Calculated properties

Compound, Symmetry, Theory, Calculated band gap [eV], experimental value
Re₃S₄Br, "P2₁/c, monoclinic", HSE06, 2.50, "Re3S4Br (phase not stated): optical gap 1.7 eV (single crystal, probably indirect transition, p-type, in 0.5 M H2SO4, photocurrent action spectrum)"
CrPaO₄, "Pbcn, orthorhombic", r2SCAN+U, 2.56, -